Calculated properties

Task: estimate the PBEsol result for MnFeCo2Ni6 (space group P21/m).
Answer: formation energy -0.02 eV/atom

Q: What does LDA give for a neutral C interstitial in monoclinic Ti8C4O3 (space group C2/m) (30-atom cell)?
A: The density of states within about 0.4 eV of the Fermi level is 0.370 states/eV per atom.

Task: estimate the PBEsol result for Cu3Al (space group C2/m) (remark: doubtful: it relaxed to a cell whose proportions differ from the given one's by over 8%).
Answer: calculated band gap 0.00 eV

Q: What does LDA give for Zn substituting for Ga in In3GaBi4 (space group P-43m) (1 in 4) (remark: doubtful: it includes the strain energy of another functional's geometry)?
A: The substitution energy is 0.11 eV.

Task: estimate the PBEsol result for Sn-site In (site 6 of 7) in orthorhombic Sn7Ge2Si5 (space group Imm2) (1 in 14) (remark: doubtful: it relaxed to a cell whose proportions differ from the given one's by over 8%).
Answer: density of states within about 0.4 eV of the Fermi level 0.153 states/eV per atom

Q: What does r2SCAN give for monoclinic MoW4Ta2 (space group Cm)?
A: The density of states within about 0.4 eV of the Fermi level is 0.416 states/eV per atom.

Q: What does optB86b-vdW give for a neutral Al vacancy (site 2 of 4) in monoclinic Al7Ti (space group C2/m) (32-atom cell)?
A: The density of states within about 0.4 eV of the Fermi level is 0.515 states/eV per atom.

Q: What does PBEsol give for hexagonal Ru3Sc3BP2 (space group P-62m)?
A: The volume is 13.8 Å³/atom.

Task: estimate the rev-vdW-DF2 result for Ba2PdAg3Sb4 (space group P-4m2).
Answer: density of states within about 0.4 eV of the Fermi level 0.414 states/eV per atom

Task: estimate the r2SCAN result for Se-site I in tetragonal Zn2HgMgSe4 (space group I-42m) (1 in 16).
Answer: calculated widest gap near the Fermi level 1.169 eV and calculated gap between filled and empty levels 0.000 eV

Q: What does r2SCAN give for a neutral Cu vacancy (site 1 of 4) in tetragonal Ga2ZnCu9 (space group P4/mmm) (48-atom cell, from the pure elements)?
A: The formation energy is 1.00 eV.

Task: estimate the r2SCAN result for Hf3N (space group P6322).
Answer: formation energy -1.10 eV/atom

Q: What does HSE06 give for the (100) tetragonal RuLaAsO surface (space group P4/nmm) (4.1 Å film)?
A: The calculated smallest direct gap is 0.672 eV.

Q: What does PBEsol give for a neutral Cu vacancy (next to 8 Cu and 2 Zn) in triclinic ZnCu11Y (space group P-1) (26-atom cell)?
A: The density of states within about 0.4 eV of the Fermi level is 0.382 states/eV per atom.

Task: estimate the AM05 result for the (110) cubic double perovskite barium yttrium niobate surface (5.9 Å film).
Answer: electron affinity 1.95 eV

Q: What does HSE06 give for LaPdAgSn2 (space group P4/nmm)?
A: The density of states within about 0.2 eV of the Fermi level is 0.339 states/eV per atom.